formula; space group; case; functional; remark; result; measured
InGaN2; R3m; +2.25% biaxial strain in the (0001) plane; PBEsol; -; "lattice constant a 3.426 Å; lattice constant c 16.35 Å; density 6.373 g/cm³; mean distance to the nearest neighbour 2.008 Å; shortest distance from N to its first shell of neighbours 1.924 Å; longest distance from N to its first shell of neighbours 2.173 Å"; -
rhombohedral ordered SnSe0.5Te0.5; R-3m, rhombohedral; uniaxial [1-100] strain of +1.5%; LDA; -; "energy relative to the unstrained cell 1.251 meV/atom; uniaxial stress, positive in tension 0.953 GPa"; -
tetragonal MnFeNi6; P4/mmm, tetragonal; -1% (001) biaxial strain; PBEsol; -; "lattice constant a 3.464 Å; lattice constant c 7.082 Å; density 9.047 g/cm³; mean distance to the nearest neighbour 2.449 Å; shortest distance from Ni to its first shell of neighbours 2.449 Å; longest distance from Ni to its first shell of neighbours 2.495 Å"; -
CoSb2; Pnnm; -; SCAN; doubtful: it includes the strain energy of another functional's geometry; formation energy -0.1 eV per atom; CoSb2 (P21/c): formation enthalpy -13 kcal/mol, or -0.188 eV/atom (single crystal, 298 K)
monoclinic ordered PdGe0.5Si0.5; P2_1/m, monoclinic; -; PET-OMat-S (machine-learned potential); -; volume 16 Å³ per atom; -
tetragonal Co3Ni3Cd2C2; P4mm, tetragonal; +1% (110) biaxial strain; LDA; doubtful; "energy relative to the unstrained cell 2.660 meV/atom; mean in-plane stress, positive in tension 3.817 GPa"; -
LuY2Ni3Sb3; P3m1; -; PBE; -; volume 21 Å³ per atom; -
Sr4AlSbO8; C2/m; -; PBE; -; bulk modulus 112 GPa; -
NbCo3; Pm-3m; on the lattice of NbRu3; PBE; -; "elastic constant C12 58.88 GPa; elastic constant C44 75.60 GPa; largest spin moment on one atom 0.845 μB; Poisson's ratio (Hill average) 0.234; longitudinal speed of sound in a polycrystal 4.329 km/s; transverse speed of sound in a polycrystal 2.552 km/s"; -
KBiHf2O6; Pmm2; +1.5% uniaxial strain along [010]; r2SCAN; doubtful; mean electron effective mass 1.19 electron masses; -
Ba3NiTa2O9; P-3m1; -; TPSS; -; net magnetic moment 0.1 μB per atom; -
tetragonal ordered In0.2Ga0.8N; I-4, tetragonal; -; MACE-MPA-0 (machine-learned potential); -; "elastic constant C44 126.6 GPa; Poisson's ratio (Hill average) 0.254; Vickers hardness (empirical estimate) 13.04 GPa; longitudinal speed of sound in a polycrystal 6.499 km/s; transverse speed of sound in a polycrystal 3.731 km/s; elastic Debye temperature 532.9 K"; -
CuBiCl4; -; two-dimensional (2D) nanosheet; HSE06; -; electron affinity 3.9 eV; -
monoclinic NaCu7O4; P2/m, monoclinic; -; MACE-MPA-0+D3(BJ) (machine-learned potential); -; volume 13 Å³ per atom; -
trigonal W3MoS6Se2; P3m1, trigonal; uniaxial [11-20] strain of +1.5%; MACE-MPA-0+D3(BJ) (machine-learned potential); -; volume 19 Å³ per atom; -
C36 NbCo2; P6_3/mmc, hexagonal; -; PBEsol; -; "density 9.539 g/cm³; mean distance to the nearest neighbour 2.476 Å; lattice constant a 4.701 Å; lattice constant c 15.34 Å; mean distance from the Nb site to its 16 nearest neighbours 2.785 Å"; a = 4.74, c = 15.46 Å (C36)
rhombohedral La2YAlO6; R-3, rhombohedral; -; SevenNet-0+D3(BJ) (machine-learned potential); -; elastic constant C44 39.66 GPa; -
L12 Pt3Ga; -; -; PBE; -; "density 17.77 g/cm³; mean distance to the nearest neighbour 2.787 Å; lattice constant a 3.941 Å; mean distance from the Ga site to its 12 nearest neighbours 2.787 Å"; a = 3.893 Å (L1_2)
cubic Ru2Ni; Fm-3m, cubic; -; RPBE; -; "density of states within about 0.2 eV of the Fermi level 1.756 states/eV per atom; mean Fermi velocity 3.240 10⁵ m/s"; -
rhombohedral Pb7S4Se3; R-3m, rhombohedral; uniaxial [11-20] strain of -3%; PBE; -; theoretical smallest direct gap 0.395 eV; -
rhombohedral Ti3Ta2Nb2N7; R3m, rhombohedral; external pressure of 6 GPa; PBE; -; "lattice constant a 3.039 Å; lattice constant c 53.04 Å; density 9.270 g/cm³; mean distance to the nearest neighbour 2.146 Å; shortest distance from Nb to its first shell of neighbours 2.185 Å; longest distance from Nb to its first shell of neighbours 2.225 Å"; -
monoclinic TaPt2S6; C2/m, monoclinic; using the TaPt2Se6 cell parameters; r2SCAN+rVV10; -; density of states within about 0.2 eV of the Fermi level 0.497 states/eV per atom; -
monoclinic TiMoS3; P2_1/m, monoclinic; -1.5% (001) biaxial strain; r2SCAN; -; volume 17 Å³ per atom; -
triclinic ZrTi2NbO8; P-1, triclinic; -; LDA (VWN); -; theoretical band gap 0.0 eV; -